| Formula | System | Method | Remark | Result |
|---|---|---|---|---|
| amorphous SiO2 with 4.1 OH/nm² | reaction O-H* + O-GaMe2* → (O)2GaMe* + CH4 (later ligand exchange; following O-H* + GaMe3 → O-GaMe2* + CH4; the grafted Ga is bonded to one O and one OH of the surface), 1.45 nm² supercell | transition-state theory on ωB97M-V//r2SCAN+rVV10 | r2SCAN+rVV10 missed its lab check on barriers; one patch of a glass that a learned potential made | log10 of the rate constant of crossing the barrier in s⁻¹ (100 °C) -4.9; log10 of the rate constant of crossing the barrier in s⁻¹ (200 °C) -1.1; log10 of the rate constant of crossing the barrier in s⁻¹ (300 °C) 1.3; log10 of the rate constant of crossing the barrier in s⁻¹ (400 °C) 3.0 |
| biaxially strained H-covered Si(001)-(2×1), ε = +1.5% | reaction Ge2H6(g) + H* → GeH3* + GeH4(g) (exchange with a surface group; the molecule's Ge atom gives one of its own H atoms to the leaving group, and takes the surface's) at a surface Si atom, 2.44 nm² supercell | transition-state theory on ωB97M-V//r2SCAN+rVV10 with a CCSD(T) cluster correction | not checked against measurements | log10 of the rate constant of crossing the barrier in s⁻¹ (from the adsorbed state, 800 °C) 5.4; log10 of the rate constant of crossing the barrier in s⁻¹ (from the adsorbed state, 1000 °C) 6.8 |
| otherwise clean Si(001)-2×1 with one Ge atom in the nearest top site of the same kind that isn't bonded to the site | reaction SiH2* → SiH* + H* (decomposition of an adsorbed fragment; the group's H moves to a surface Si atom that is bonded to its site) bridging neighbouring atoms of two dimers in one row (Si and Si), 2.36 nm² supercell | transition-state theory on r2SCAN+rVV10 | this method missed its lab check on barriers; the reference surface relaxed to a lower form | log10 of the rate constant of crossing the barrier in s⁻¹ (400 °C) 6.0; log10 of the rate constant of crossing the barrier in s⁻¹ (600 °C) 7.7; log10 of the rate constant of crossing the barrier in s⁻¹ (800 °C) 8.7; log10 of the rate constant of crossing the barrier in s⁻¹ (1000 °C) 9.4 |
| clean Si(001)-2×1, strained by −1.5% in its plane | reaction P (adatom) + Si (top layer) → P (top layer) + Si (adatom) (an adatom's exchange into the top layer), 2.29 nm² cell | transition-state theory on r2SCAN+rVV10 | not checked against measurements | log10 of the rate constant of crossing the barrier in s⁻¹ (400 °C) 4.8; log10 of the rate constant of crossing the barrier in s⁻¹ (600 °C) 6.7; log10 of the rate constant of crossing the barrier in s⁻¹ (800 °C) 7.9; log10 of the rate constant of crossing the barrier in s⁻¹ (1000 °C) 8.7 |